Computed values

With DFT-r2SCAN, we obtain for orthorhombic La4RuPd3 (Pmm2, no. 25) an absorption of a small sphere in water (400 to 700 nm) of 16 μm²/μm³ and an absorption of a small sphere in water (700 to 1350 nm) of 5.7 μm²/μm³.
With r2SCAN+rVV10 shifted to the HSE06 gap, we obtain for monoclinic CsAcSnS4 (P21/m, no. 11) a refractive index at long wavelengths of 2.15, an electronic permittivity of 4.60, a refractive index at 589 nm of 2.23, a birefringence at long wavelengths of 0.074, a birefringence at 589 nm of 0.091 and a Abbe number of 18.
Calculations on orthorhombic BaNi2Ga3 (Cmcm, no. 63) with DFT-r2SCAN yield a permittivity at 633 nm (ε1) of 1.9 and a permittivity at 633 nm (ε2) of 16.
Calculations on CsCl-type HfRh with DFT-r2SCAN yield an electrons per atom (filled shells, Hf 5d) of 2.9, a band centre from the Fermi level (filled shells, Hf 5d) of -3.32 eV, an electrons per atom (filled shells, Rh 4d) of 8.3 and a band centre from the Fermi level (filled shells, Rh 4d) of -3.44 eV.